Simulation summary

## monoclinic Bi6Se4S2Te3 (Cm, monoclinic)
r2SCAN+D3(BJ) results
harmonic mean of the directional hole effective masses: 0.388 m0
energy of mixing ΔE_mix (reference states: Bi2Se2Te and Bi2S2Te, both in space group R3m): 3.725 meV per atom

## rhombohedral ZrS2 (R-3m, rhombohedral)
MS2 results
harmonic mean of the directional hole effective masses: 0.958 m0